First-principles data

We ran HSE06 on Au on Ga's site in zinc-blende GaAs (F-43m) (charge 0, spin 1, about C3v symmetry, nucleus: As with 3 Ga at 2.42 to 2.43 Å and 1 Au at 2.47 Å, 2.47 Å from the atom with the most spin) (remark: the ground state is unsure; sensitive to the k-mesh; rough, as it's sensitive to the k-mesh; the isotropic part lacks core polarization; in a test radical the isotropic part was over 25% off the all-electron value) and found that its smallest-magnitude principal value of the ⁷⁵As hyperfine tensor is -18.6 MHz, its ⁷⁵As hyperfine principal component A2 (ordered by magnitude) is -18.6 MHz and its ⁷⁵As A-tensor principal value A3 (ordered by increasing magnitude) is -34.3 MHz.